Calculated properties

With PBEsol, we obtain for Mn<sub>6</sub>NiBi<sub>2</sub> [P-62m] ((10-10) biaxial strain, ε = -2%) (remark: doubtful) a spin polarisation near the Fermi level of 20.92 %.
With optB88-vdW, we obtain for Zr2CoAs2 [P63/mmc] (remark: doubtful) a spin polarisation near the Fermi level of -26.71 %.
Calculations on VSnSe<sub>3</sub>Te [Cm] with rev-vdW-DF2 yield a spin polarisation near the Fermi level of 23.01 % and a maximum atom-resolved spin moment of 0.790 Bohr magnetons.
With LDA, we obtain for Y3CoZn2 [P4/mmm] a spin polarisation near the Fermi level of -7.58 % and a maximum atom-resolved spin moment of 0.260 Bohr magnetons.
Calculations on LaCoZn3 [Pm-3m] (at 15 GPa) with r²SCAN (remark: doubtful) yield a spin polarisation near the Fermi level of 5.17 % and a maximum atom-resolved spin moment of 0.585 Bohr magnetons.
With PBEsol, we obtain for Y2TiAu6 [P6/mmm] a spin polarisation near the Fermi level of -0.51 % and a maximum atom-resolved spin moment of 0.528 Bohr magnetons.
Calculations on CeAs<sub>5</sub> [P2<sub>1</sub>/m] (at p = 3 GPa) with PBEsol (remark: doubtful) yield a spin polarisation near the Fermi level of 23.26 %.
Calculations on CuCrO<sub>4</sub> [Cmcm] with r²SCAN yield a spin polarisation near the Fermi level of -94.97 % and a maximum atom-resolved spin moment of 0.653 Bohr magnetons.
Calculations on Mn5Fe2Co3 [P4/mmm] with SOGGA yield a spin polarisation near the Fermi level of 79.36 % and a maximum atom-resolved spin moment of 2.653 Bohr magnetons.
Calculations on HfTa2Mn3 [I4/mmm] (I4/mmm order with 67% unlike pairs) with r²SCAN yield a spin polarisation near the Fermi level of -29.75 % and a maximum atom-resolved spin moment of 0.346 Bohr magnetons.
Calculations on TiReCo4 [F-43m] with r²SCAN (remark: doubtful) yield a spin polarisation near the Fermi level of -29.58 %.
With PBEsol, we obtain for Nb4CrCN4 [I4mm] a spin polarisation near the Fermi level of 3.37 %.
With optB88-vdW, we obtain for V<sub>2</sub>CoNiSi<sub>2</sub> [P-4m2] ((001) biaxial strain, ε = -1%) (remark: doubtful) a spin polarisation near the Fermi level of 35.76 %.
Calculations on Mn<sub>2</sub>Fe<sub>3</sub>Ni<sub>2</sub> [I4mm] ((110) biaxial strain, ε = -2%) with PBEsol (remark: doubtful: the cells may be in different spin or electronic states, so their differences needn't come from the stated change) yield a spin polarisation near the Fermi level of 19.87 %, a maximum atom-resolved spin moment of 1.886 Bohr magnetons and a strain energy per atom of -1.808 meV/atom.
Calculations on WMn<sub>2</sub>Al [P4/mmm] with rMS-RPBEl (remark: doubtful) yield a spin polarisation near the Fermi level of -82.00 %.
With rVV10, we obtain for CuAgIrBr<sub>6</sub> [R3] ((0001) biaxial strain, ε = +2.4%) (remark: doubtful: the smearing may have much effect on the result) a spin polarisation near the Fermi level of -36.61 % and a maximum atom-resolved spin moment of 0.281 Bohr magnetons.